DFT results

adsorbed BH₂OC(CH₃)(CHC(CH₃)(O)) on Ru(10-11)
functional: rev-vdW-DF2
remark: some starts fell apart, so it may be short-lived
shortest bond from adsorbate B to surface Ru: 2.14 Å
shortest bond from adsorbate H to surface Ru: 1.72 Å
shortest bond from adsorbate C to surface Ru: 2.18 Å
shortest bond from adsorbate O to surface Ru: 1.99 Å
longest B-H bond length within the adsorbate: 1.45 Å
B-O bond length within the adsorbate: 1.38 Å